First-principles data

## Rh₆ScC₂Se₂ (Pm), +3% biaxial strain parallel to (010)
PBEsol results
D(E) averaged from about 0.4 eV below to about 0.4 eV above E_F: 0.614 states/eV per atom
mean biaxial stress (tension positive): 4.532 GPa